Calculated properties

## hydroxylated α-cristobalite SiO₂(101) (single silanols, 4.9 OH/nm²), band of the Si-O stretch of OH bonded to Si (mixed with the bend of OH bonded to Si; motion of the slab's own bonds; one mode per cell) at the reacting site before the step O-MoCl3(OH)* + H2O → O-MoCl2(OH)2* + HCl (earlier: MoCl5 binds at O-H and loses Cl as HCl, then H2O replaces the grafted group's Cl with OH, releasing HCl), supercell cross-section 1.6 nm²
rev-vdW-DF2 results
remark: not checked against measurements
infrared intensity I⊥ (per cell, field perpendicular to the surface plane): 25 km/mol